DFT results

At the r2SCAN molecular dynamics level, the recoil ejection of Ga from the surface of reconstructed amorphous InGaZnO4 with OH (single recoil event of 16.41 eV, Ga knocked outward at 0° to the surface normal, starting 1.74 Å below the highest atom, 4 Ga-O bonds to the substrate, 1.16 nm² supercell at 0 K) (remark: a learned potential made the glass) shows a kinetic energy of the Ga along the normal (at 8.04 fs) of 15.46 eV, a kinetic energy of the Ga along the normal (at 16.53 fs) of 13.26 eV, a kinetic energy of the Ga along the normal (at 24.02 fs) of 10.86 eV, a kinetic energy of the Ga along the normal (at 34.52 fs) of 8.30 eV, a kinetic energy of the Ga along the normal (at 45.02 fs) of 6.46 eV and a kinetic energy of the Ga along the normal (at 57.02 fs) of 5.61 eV.